DFT results

1. an O vacancy near the interface of amorphous La2O3 on amorphous SiO2, 0.5 Å into the amorphous La2O3 from interface 1: HISS (remark: one site in one model; a nearby site is lower; a lower state of another sort isn't counted; includes a wider rearrangement of the stack; a lower structure may be missing; the same calculation in HSE06 missed its lab check) defect level (+2/0) above E_V of a-La2O3 3.29 eV